Computed values

monoclinic ZrO2 of space group P21/c doped with La (12.5% of cation sites) and Ce (6.25% of cation sites), compensated by vacancies on 3.12% of O sites, stress-free, one quasi-random Zr26La4Ce2O62 cell by r²SCAN+rVV10 -> average Z*_Born(La) 4.31 e, average Z*_Born(Zr) 5.26 e, average Z*_Born(Ce) 5.39 e, average Z*_Born(O) -2.66 e
tetragonal (P42/nmc) HfO2 with La on 6.25% of the cation sites, compensating vacancies on 1.56% of the O sites and uncompensated vacancies on 1.56% of the O sites, stress-free, one quasi-random Hf30La2O62 cell by r²SCAN+rVV10 (remark: the tetragonal cell is distorted, and is tetragonal only on average) -> average Z*_Born(La) 4.27 e, average Z*_Born(Hf) 5.17 e, average Z*_Born(O) -2.64 e